DFT results

PtNb4Ta4 (space group I4/mmm) | r²SCAN | CIE L*: 82 | CIELAB a*: 0.00 | b*: 5 | C*: 5
Rb4TeS (space group P4/mmm) | r2SCAN+rVV10 | calculated Eg: 2.1 eV